First-principles data

[PBEsol] orthorhombic rubidium auride (Cmcm, No. 63): heat of formation = -0.17 eV/atom
[r2SCAN] monoclinic Ga7In2Lu3O18 (Cm, No. 8): heat of formation = -2.46 eV/atom
[r2SCAN] hexagonal Al2IrSi (P63/mmc, No. 194): heat of formation = -0.49 eV/atom
[r2SCAN] monoclinic AlBeRe3Si4 (Cm, No. 8): heat of formation = -0.45 eV/atom
[r2SCAN] tetragonal Mg3Tb2Si3O12 (I41/acd, No. 142): heat of formation = -3.31 eV/atom
[PBE] rhombohedral Hg3Ge (R-3m, No. 166): heat of formation = 0.13 eV/atom
[r2SCAN+rVV10] barium monoferrite (BaFe2S4) (I4/m): heat of formation = -1.17 eV/atom
[r2SCAN] hexagonal CoMoB4 (P-6m2, No. 187): heat of formation = -0.18 eV/atom
[r2SCAN+rVV10] orthorhombic ZnAg2TeI2 (Pmn21, No. 31): heat of formation = -0.34 eV/atom
[r2SCAN] hexagonal Zn3Ni2Ca (P6/mmm, No. 191): heat of formation = -0.31 eV/atom
[r2SCAN+rVV10] Y2SiTe (R-3m): heat of formation = -1.31 eV/atom
[optB86b-vdW] gamma-In2S3 (P-3m1): heat of formation = -0.58 eV/atom; vs measured: In2S3 (I41/amd): formation enthalpy -82.8 kcal/mol (Knudsen mass spectrometry)